formula  space group  case  functional  remark  result
C3NH5Br  #2  free-standing 2D crystal, 2 layers  r²SCAN+D3(BJ)  -  calculated smallest direct gap 4.119 eV
Ca2 Ir3 Rh1 Sn4  #115  neutral point defect V_Sn (site 1 of 3), 30-atom cell, from the pure elements  SG4  doubtful: it includes the strain energy of another functional's geometry  formation energy 3.04 eV
ordered Hf0.5Zr0.5NbN2  #187  neutral point defect Hf_Zr, 32-atom cell, from the pure elements  r²SCAN+D3(BJ)+SOC  doubtful: it includes the strain energy of another functional's geometry  formation energy 0.15 eV
Ga  Cmcm  (110) surface, 7.9 Å film  SOGGA  -  density of states within about 0.4 eV of the Fermi level 0.359 states/eV per atom
ordered Sr2ZnSb1.5P0.5  #8  -  HSE06  -  energy of mixing from Sr2ZnSb2 and Sr2ZnP2 in the Ibam structure 19.95 meV/atom
Ag1 Bi1 Cu2 F8  #82  neutral point defect V_Cu (site 1 of 2), 24-atom cell, from the pure elements  HSE06  doubtful: it includes the strain energy of another functional's geometry  formation energy 3.79 eV
Bi8 Ca4 Ni3  #115  neutral point defect V_Bi (site 1 of 4), 30-atom cell, from the pure elements  MACE-MPA-0 (machine-learned potential)  -  formation energy 1.06 eV
Ag1 Pd1 Sc1  #63  (001)-oriented surface, 10.7 Å film  r2SCAN  -  surface energy 1.42 J/m2